Computed values

* rhombohedral lithium metatantalate, diffusion of interstitial nickel, net charge 0: HSE (remark: this method missed its lab check) migration barrier (within the (0 0 1) plane) 0.76 eV